crystal, space group, case, method, lowest optical phonon at the zone centre (negative if imaginary) [cm⁻¹]
SnInCu, F4̄3m, -, PET-MAD-S 1.6 (machine-learned potential), 116.0
IrPtPd4Au2, I4/mmm, -, PET-OMat-S (machine-learned potential), 68.00
AlNi₆Co₅, Immm, -, r2SCAN, 138.2
ZnGaSiN3, Cc, -, MACE-MPA-0 (machine-learned potential), 138.4
HfTi₅, Amm2, -, PET-OMat-S (machine-learned potential), 76.60
Pd₆MnZr, P4/mmm, -, MACE-MPA-0 (machine-learned potential), 80.97
InAu₆Sb, I4/mmm, -, SevenNet-0 (machine-learned potential), 11.81
Al₇Co₅, Amm2, -, MACE-MPA-0 (machine-learned potential), 78.03
Ru₄La₂GeSb₃, P4̄m2, -, PBEsol, 52.30
C₁₀H₈As₃O₆Nb, C2, -, rVV10, -109.0
CaAl2Se2S2, P-4, -, PET-OMat-S (machine-learned potential), -31.38
Co₃Fe₅Mn₂, P2/m, -, MEAM (force field), 72.56
Hg5ZnSe3Te3, P3m1, -, PET-MAD-S 1.6 (machine-learned potential), 14.52
AlPd₇, I4/mmm, -, PET-OMAD-S (machine-learned potential), 100.7
C₁₃H₁₆Ru, P1̄, P = 8 GPa, r²SCAN+D3(BJ), 73.11
C₈H₇BrO₂, P1̄, P = 2 GPa, PET-OMat-S+D3(BJ) (machine-learned potential), 58.64